{"formula": "Zr₂CN", "sg": "Imma, #74", "xc": "LDA", "remark": "doubtful: it includes the strain energy of another functional's geometry", "energy per atom referenced to the R-3m atomic arrangement [meV/atom]": -1.951}